{"formula": "clean Cu(111)", "case": "ordered monolayer of the carboxylic acid C5H10O2 (R-COOH → RCOO* + ½ H2, R = butyl), 3.64 molecules/nm², 1 per cell", "xc": "r2SCAN+rVV10 on rev-vdW-DF2 geometries", "remark": "this kind of calculation missed its lab check; such changes were mostly too negative", "change in work function on coating [eV]": -0.98}
{"formula": "amorphous HfO2 with 6.7 OH per nm²", "case": "reaction [C2H5O]* + HfI4 → I* + [C2H5O]HfI3 at a full inhibitor layer of ethanol (bound by EtOH + OH* → C2H5O* + H2O; 5.9 per nm²), less one molecule per cell,, 1.19 nm² cell", "xc": "rev-vdW-DF2//r2SCAN+rVV10", "remark": "not checked against measurements; a lower path may exist; from a constrained structure, not a true saddle; one patch of a glass that a learned potential made; the top may be a constrained point on the way into the layer", "transition-state energy (relative to the separated reactants) [eV]": 0.12}